Computed values

formula; case; theory; Al-C distance in the transition state (breaking bond) [Å]; magnitude of the transition state's imaginary frequency (rigid slab) [cm-1]; net Bader charge on the adsorbate in the transition state [e]; zero-point correction to the forward barrier [eV]
reaction Al(hfac)(CH3)2* → Al(hfac)(CH3)* + CH3* on Al/Cu-terminated η2-CuAl(001) (axes b < c < a); hfac: hexafluoroacetylacetonate; rev-vdW-DF2; 2.48; 100; -1.90; -0.02